| Crystal | Space group | Case | Theory | Remark | Result |
|---|---|---|---|---|---|
| Ba4Hf3O10 | I4/mmm | sheared by +1.5% between the [100] and [001] axes | vdW-DF2 | - | computed band-gap energy 3.65 eV |
| La4Ti3O12 | R-3 | +2.4% equibiaxial strain in (11-20), other strain components zero | r²SCAN | - | total (electronic + ionic) dielectric constant 137.9 |
| CsKPtH2 | R3m | - | WC | - | ΔH_f -0.38 eV per atom |
| Lu2BiSbO8 | C2 | - | r²SCAN+rVV10 | - | ΔH_f -2.44 eV per atom |
| Mg2SSe | R-3m | +1% biaxial strain in the (0001) plane, other dimensions held | PET-OMAD-S+D3(BJ) (machine-learned potential) | without LO-TO splitting | ω_max(Γ) 342 cm⁻¹ |
| GaBN2 | Cm | - | LDA | - | computed band-gap energy 3.34 eV |
| Li2Be2PBi | P4mm | - | HSE06 | - | computed E_g^dir 1.143 eV |
| B3As2Sb | I-4m2 | - | WC | - | computed band-gap energy 0.77 eV |
| half-Heusler TiPdGe | - | (110)-plane biaxial strain: -0.75% | r²SCAN | - | computed E_g^dir 1.583 eV |
| CaPtCu4 | P-6m2 | - | r²SCAN | - | V/N 15.4 Å³ per atom |
| KCsAl2Si2 | P4mm | - | SevenNet-0 (machine-learned potential) | doubtful: it relaxed to a cell whose proportions differ from the given one's by over 8% | ΔH_f -0.17 eV per atom |
| YTiNO2 | I2_12_12_1 | - | r²SCAN+D3(BJ) | - | average high-frequency dielectric constant 7.162; directionally averaged long-wavelength refractive index 2.676 |
| HfPdCuGa | F-43m | - | vdW-DF2 | - | incompressibility 113 GPa |
| Hf2C | R-3m | - | PET-OMAD-S (machine-learned potential) | - | V/N 16.2 Å³ per atom |
| NbRh3 | Pm-3m | - | WC | - | density of states within about 0.2 eV of the Fermi energy 0.566 states/eV per atom; ⟨v_F⟩ 5.252 10⁵ m/s |
| CsBaSb | P4/nmm | - | PBEsol | - | ΔH_f -0.77 eV per atom |
| La2InGa3Al4 | Amm2 | -1.6% uniaxial deformation along [001] | HSE12s | - | computed band-gap energy 0.00 eV |
| Fe2Pt3Co | C2/m | - | rev-vdW-DF2 | - | magnetic moment 1.50 μ_B/atom |
| Na2CaGeCl6 | R3 | (0001)-plane biaxial strain: -2.25% | r²SCAN | - | lattice strain Δd/d_0 of the (0001) planes 2.579 % |
| pyrite-type RuTe2 | - | external pressure of 3 GPa | LDA | - | incompressibility 154 GPa |
| CdPb2HgS3Se | Pm | - | HSE06 | - | ΔH_f -0.47 eV per atom |
| Sr2Au4ZnAgAl4 | C2/m | external pressure of 2 GPa | r²SCAN | without LO-TO splitting | ω_max(Γ) 311 cm⁻¹ |
| Mg3Au2Cu | Cmmm | at the lattice parameters of Mg3Ir2Cu | LDA | - | density of states within about 0.2 eV of the Fermi energy 0.261 states/eV per atom |
| Rb2Ca2SbBi | P4mm | - | HSE06 | - | computed band-gap energy 1.76 eV |